PBEsol predicts that PbGeAs2 [I-42d, no. 122] has a density of 7.056 g/cm³, a mean distance to the nearest neighbour of 2.570 Å, a lattice constant a of 7.044 Å, a lattice constant c of 8.151 Å and a mean distance from the Pb site to its 4 nearest neighbours of 2.992 Å.
mBEEF predicts that BaCaCd2Ag2 [P-3m1, no. 164] has a formation energy of -0.4 eV/atom.
r2SCAN predicts that Na3Li3TePo2 [Imm2] (+2.25% uniaxial strain along [001], other dimensions held) has a mean distance to the nearest neighbour of 3.057 Å, a shortest distance from Na to its first shell of neighbours of 3.048 Å and a longest distance from Na to its first shell of neighbours of 3.702 Å.
r2SCAN+D3(BJ) predicts that HfZrSe2Te2 [P-3m1] (+1% biaxial strain in the (0001) plane, other dimensions held) (remark: without LO-TO splitting) has a highest zone-center phonon of 230 cm-1.